Crystal  Space group  Case  Functional  Remark  Result
BaAuIn3  I4mm  -  MACE-MPA-0 (machine-learned potential)  without LO-TO splitting  highest zone-center phonon frequency 132 cm-1
tetragonal Zr5NbPt2  P-4m2  -  DFT-r2SCAN  doubtful  energy of mixing from Nb3Pt and Zr3Pt in the Pm-3n structure -3.280 meV/atom
monoclinic ordered In0.75Ga0.25Se0.75S0.25  Pm  2D form, 1 layer  r2SCAN+D3(BJ)  -  calculated band gap 2.05 eV
HfRhCoGa  F-43m  (110) surface, 8.6 Å film  MS0  -  density of states within about 0.2 eV of the Fermi level 0.401 states/eV per atom; spin polarisation near the Fermi level 27.99 %; largest spin moment on one atom 1.326 μB
tetragonal EuZn2Ge2  I4/mmm  -  DFT-PBEsol  -  density of states within about 0.4 eV of the Fermi level 0.851 states/eV per atom; spin polarisation near the Fermi level 60.67 %; largest spin moment on one atom 6.801 μB
rhombohedral Ca2SCl2  R-3m  2D form, 1 layer  PBEsol+D3(BJ)  -  electron affinity 3.43 eV
hexagonal CaAu2Al  P6_3/mmc  Hf_Ca, 1 in 8  DFT-r2SCAN  -  lattice constant a 4.456 Å; lattice constant c 9.404 Å; mean distance from the doped site to its 8 nearest neighbours 2.944 Å; change in volume per atom -2.756 %
IrP2  P21/c  (010) surface, 5.8 Å film  rev-vdW-DF2  doubtful: it includes the strain energy of another functional's geometry  surface energy 1.91 J/m2
trigonal Hf5TaC2  P3m1  neutral V_C (next to 6 Hf), 32-atom cell  DFT-HSE06  -  density of states within about 0.4 eV of the Fermi level 0.594 states/eV per atom
tetragonal ScHfZn2 (1 1 0) surface  P4/mmm  4.6 Å film  DFT-HSE06  doubtful: it includes the strain energy of another functional's geometry  surface energy 1.70 J/m2
NiCu11Sn4  Pmm2  neutral C interstitial, 32-atom cell, from the pure elements  DFT-HSE06  doubtful: it includes the strain energy of another functional's geometry  formation energy 3.34 eV
monoclinic Ti2Pt3Zn (1 0 0) surface  C2/m  12.3 Å film  DFT-HSE06  -  density of states within about 0.2 eV of the Fermi level 0.290 states/eV per atom; spin polarisation near the Fermi level -9.12 %; largest spin moment on one atom 0.808 μB
TaVPt2  C2/m  -  DFT-PBEsol  -  formation energy -0.62 eV/atom
trigonal Pd3Ni3GeSi2  P31m  Ga_Si, 1 in 6  DFT-r2SCAN  -  density of states within about 0.4 eV of the Fermi level 0.302 states/eV per atom
tetragonal Hf2Pt9Ga  P4/mmm  neutral V_Pt (site 2 of 4), 24-atom cell, from the pure elements  rMS-RPBEl  doubtful: it includes the strain energy of another functional's geometry  formation energy 2.32 eV
Li2HgSiSe4  I-42m  (100) surface, 8.6 Å film  HSE12  -  calculated smallest direct gap 1.769 eV